Computed values

crystal & symmetry & case & method & remark & result & experiment \\
\hline
B31 NiSi & - & Ge dopant on a Si site (Ge$_{\mathrm{Si}}$), 6.25% Ge & LDA & - & density of states within about 0.4 eV of the Fermi energy 0.274 states/eV per atom & - \\
ordered In$_{0.5}$Ga$_{0.5}$Sb & P3m1, #156 & Se dopant on a Sb site (Se$_{\mathrm{Sb}}$) (site 5 of 6), 1 in 18 & LDA & - & cell length a 4.440 angstrom; length of lattice vector c 21.56 angstrom; average distance from the impurity site to the 4 nearest atoms 2.678 angstrom; relative change in volume per atom -0.383 % & - \\
Al$_{2}$BN$_{3}$ & Amm2, #38 & - & rev-vdW-DF2 & doubtful: the cell and its end members may not have kept one structure & mixing enthalpy with respect to P$\bar{6}$m2 BN and P$\bar{6}$m2 AlN 114.0 meV/atom & - \\
PtCuO$_{2}$(110) surface & Pmna, #53 & 6.6 Å film & PBE & doubtful: it includes the strain energy of another functional's geometry & E$_{surf}$ 1.14 J/m2 & - \\
ordered SnSSe$_{0.5}$Te$_{0.5}$ & P3m1, #156 & - & vdW-DF-C09 & - & density of states within about 0.4 eV of the Fermi energy 0.282 states/eV per atom & - \\
InAlO$_{3}$ & R3m, #160 & - & LDA & - & calculated widest band gap in the vicinity of the Fermi level 2.175 eV; calculated electronic gap between occupied and empty levels 2.175 eV & - \\
Li$_{2}$Ag & R3m, #160 & - & PBEsol & - & calculated band gap 0.00 eV & - \\
VO$_{2}$ & - & (100) film, about 11 Å thick & r²SCAN & - & vacuum work function 6.00 eV & - \\
ordered SrSe$_{0.75}$S$_{0.25}$ & Pm$\bar{3}$m, #221 & - & LDA & - & average volume per atom 28.1 Å^3/atom & - \\
ordered Zr$_{0.75}$Ti$_{0.25}$Se$_{2}$ & Pmm2, #25 & sheet, 1 layer & PET-OMat-S+D3(BJ) (machine-learned potential) & - & E$_{form}$ -1.05 eV/atom & - \\
ordered In$_{0.75}$Ga$_{0.25}$Sb$_{0.75}$P$_{0.25}$ & Pm, #6 & - & PBEsol & - & longitudinal wave velocity of the polycrystalline aggregate 3.768 km s⁻¹; v$_{t}$ (polycrystal) 2.011 km s⁻¹; Debye temperature (elastic) 213.7 K & - \\
NiCuAl$_{2}$(100) surface & Imm2, #44 & 8.2 Å film & PET-OMat-S (machine-learned potential) & - & E$_{surf}$ 1.49 J/m2 & - \\
α-cristobalite SiO$_{2}$(001) surface & P4$_{3}$2$_{1}$2, #96 & 8.8 Å film & PBEsol & - & ionization energy 8.12 eV & SiO2 (amorphous): ionisation energy = 9.4 eV \\
ordered MoS$_{0.75}$Se$_{0.75}$Te$_{0.5}$ & Pm, #6 & neutral Te vacancy defect (Vac$_{\mathrm{Te}}$) (site 2 of 2), 24-atom cell & HSE06 & - & calculated widest band gap in the vicinity of the Fermi level 0.474 eV; calculated electronic gap between occupied and empty levels 0.474 eV & - \\
hexagonal ZnS & - & Br dopant on a S site (Br$_{\mathrm{S}}$), under -0.5% of biaxial strain in the (0001) plane, 5.56% Br & PBE & - & cell length a 3.827 angstrom; length of lattice vector c 6.412 angstrom; average distance from the impurity site to the 4 nearest atoms 2.659 angstrom; relative change in volume per atom 1.367 % & - \\
BiRuO3 & R3c & (11-20) surface, 5.8 Å film & PBE & - & density of states within about 0.2 eV of the Fermi energy 0.669 states/eV per atom & - \\
Fe$_{4}$Co$_{6}$Mn$_{5}$Ni & Fmmm, #69 & - & PET-OMat-S (machine-learned potential) & - & v$_{t}$ (polycrystal) 3.463 km s⁻¹; Debye temperature (elastic) 512.4 K & - \\
GaSb-I & - & - & PBEsol & doubtful: the gap is so narrow that the bands may be crossed or inverted & calculated band gap 0.05 eV & band gap = 0.75 eV (zincblende, 300 K) \\
TiNb$_{4}$CN$_{4}$ & C2/m, #12 & neutral Nb vacancy defect (Vac$_{\mathrm{Nb}}$) (next to 2 C and 4 N), 30-atom cell & SCAN & - & density of states within about 0.4 eV of the Fermi energy 0.363 states/eV per atom & - \\
marcasite-type RuP$_{2}$(010) surface & - & 11.7 Å film & PBEsol & - & mean NN distance 2.240 angstrom; z$_{max}$ − z$_{min}$ of the slab's atomic positions 10.36 angstrom; separation of the closest pair of atoms 2.198 angstrom & - \\
YB$_{6}$ & Pm$\bar{3}$m, #221 & neutral interstitial N atom (N$_{\mathrm{i}}$), 28-atom cell, Y-rich & PBEsol & - & energy of formation 1.05 eV & - \\
ordered Sn$_{0.25}$Si$_{0.75}$S$_{0.25}$Se$_{1.75}$ & P1, #1 & - & PET-MAD-S 1.6 (machine-learned potential) & - & E$_{form}$ -0.50 eV/atom & - \\
Al3In & I4/mmm & - & PBEsol & - & density 4.361 g/cm^3; mean NN distance 2.926 angstrom; cell length a 4.137 angstrom; length of lattice vector c 8.710 angstrom; average distance from In to its 12 nearest neighbors 2.978 angstrom; average distance from Al to its 12 nearest neighbors 2.978 angstrom & - \\
TiSn$_{3}$O$_{8}$ & P3m1, #156 & - & r²SCAN & - & density 2.660 g/cm^3; mean NN distance 1.865 angstrom; cell length a 6.175 angstrom; length of lattice vector c 10.06 angstrom; average distance from Sn to its 4 nearest neighbors 1.917 angstrom & - \\
BiSbSeTe2 & P2/m & sheet, 2 layers & optB88-vdW & - & electron effective mass 0.09 m0 & - \\
Sc$_{3}$InAl$_{2}$N$_{6}$ & P3m1, #156 & neutral Al vacancy defect (Vac$_{\mathrm{Al}}$) (site 2 of 2), 48-atom cell, from the pure elements & r²SCAN & - & energy of formation 7.52 eV & - \\
ordered Sn$_{0.125}$Ge$_{0.875}$ & Pmm2, #25 & As dopant on a Sn site (As$_{\mathrm{Sn}}$), 1 in 4 & LDA & - & calculated electronic gap between occupied and empty levels 0.000 eV & - \\
FeSb$_{2}$ & - & (010) film, about 13 Å thick & PBE & doubtful & vacuum work function 4.51 eV & - \\
ordered Ga$_{0.5}$Al$_{0.5}$As(110) surface & Pmn2$_{1}$, #31 & 3.6 Å film & PBEsol & - & EA 4.77 eV & - \\
ordered InGa$_{0.5}$Al$_{0.5}$O$_{3}$ & R3, #146 & neutral In-on-Al antisite (In$_{\mathrm{Al}}$), 40-atom cell & HSE06@PBE & - & calculated widest band gap in the vicinity of the Fermi level 3.725 eV; calculated electronic gap between occupied and empty levels 3.725 eV & - \\
HfMoN$_{2}$ & P3m1, #156 & neutral N vacancy defect (Vac$_{\mathrm{N}}$), 36-atom cell, from the pure elements & PET-OMat-S (machine-learned potential) & - & energy of formation 0.83 eV & - \\
Al$_{2}$CO(11$\bar{2}$0) surface & P$\bar{6}$m2, #187 & 8.6 Å film & LDA & - & EA 3.03 eV & - \\